{"formula": "AlGe8", "sg": "R-3m, rhombohedral", "xc": "DFT (r2SCAN)", "volume [Å³/atom]": 22.8}
{"formula": "Cu3Cd2Ge", "sg": "P4132, cubic", "xc": "revTPSS", "volume [Å³/atom]": 14.7}
{"formula": "Mg4Zn3O7", "sg": "I4/mmm, tetragonal", "xc": "DFT (r2SCAN)", "volume [Å³/atom]": 9.5}
{"formula": "Li3YSb2", "sg": "P-3m1, trigonal", "xc": "r²SCAN+rVV10", "volume [Å³/atom]": 21.1}
{"formula": "Mg3Zn3Te3Se2S", "sg": "P3m1, trigonal", "xc": "hybrid DFT (HSE06)", "volume [Å³/atom]": 27.1}
{"formula": "GaRhV2O8", "sg": "C2/m", "xc": "r²SCAN+U", "volume [Å³/atom]": 11.7}
{"formula": "Zn16TiSi15N32", "sg": "P1", "xc": "r²SCANh", "volume [Å³/atom]": 10.3}
{"formula": "BaLaAg10", "sg": "Pmmm, orthorhombic", "xc": "DFT (r2SCAN)", "volume [Å³/atom]": 22.0}
{"formula": "Sc3SiSe2", "sg": "C2/c", "xc": "r²SCAN+rVV10", "volume [Å³/atom]": 20.3}
{"formula": "ScAlHf3MoN6", "sg": "C2, monoclinic", "xc": "DFT (r2SCAN)", "volume [Å³/atom]": 10.8}
{"formula": "Y16CdSi11", "sg": "P-4, tetragonal", "xc": "DFT (r2SCAN)", "volume [Å³/atom]": 24.6}
{"formula": "Sc3Ag2Zn2", "sg": "C2/m, monoclinic", "xc": "DFT (r2SCAN)", "volume [Å³/atom]": 19.1}